Simulation summary

Task: estimate the r2SCAN+U result for Co3Li5O8 in C2/m, #12.
Answer: E_form -1.67 eV atom⁻¹

Task: estimate the r2SCAN+rVV10 result for AuAg3Te2 in P21, #4.
Answer: density ρ 9.28 g/cm^3, energy relative to competing phases 25 meV atom⁻¹ and cohesive energy (E_coh) 3.11 eV atom⁻¹
As measured, AuAg3Te2 (petzite, I4132) has a density of 8.925 g/cm³ (natural mineral, specific gravity).

Q: What does r²SCAN give for Ca(BH4)2 in C2 (metal: Ca)?
A: The lower limit of the electrochemical stability window vs. Ca is 0.72 V, the gravimetric calcium storage capacity in the initial reduction step is 1665 mAh/g, the oxidation potential vs. Ca metal is 1.77 V and the Ca capacity of the first oxidation step is 640 mAh/g.

Task: estimate the r²SCAN result for Ni3LaN in Pm-3m, #221.
Answer: mean atomic volume 13.2 Å³/atom

Q: What does r²SCAN give for lanthanum(III) phosphate in P6222, #180?
A: The net spin moment is 0.00 μB per atom.

Task: estimate the r2SCAN+rVV10 result for Ru2Cl3F5 in C2.
Answer: site magnetic moment (max.) 1.08 μB, magnetization 0.24 T, magnitude of the spin polarization at the Fermi level 100 % and FM stabilisation energy against the most favourable competing order 1 meV per magnetic atom

Q: What does DD-r2SCANH with spin-orbit coupling give for KCaSb in Pnma?
A: The calculated band gap is 2.81 eV.

Q: What does r2SCAN+rVV10 give for La2NaCsO4 in Pm, #6?
A: The bulk modulus B is 50 GPa.